| compound | system | method | remark | d(C–O) [angstrom] | minimum C–Cu bond distance to the substrate [angstrom] | longest adsorbate–surface C–Cu bond [angstrom] | height above the topmost non-hydrogen atom of the adsorbate-free surface [angstrom] |
|---|---|---|---|---|---|---|---|
| Cu(111) (clean surface) | C atom (in CO; bonded to O, and to 3 Cu of the surface) of the adsorbed product of the step W(CO)6 → W(CO)5* + CO*, areal coverage of 1.14 per square nanometer | r2SCAN+rVV10 | the product may have lower forms | 1.16 | 2.02 | 2.04 | 1.5 |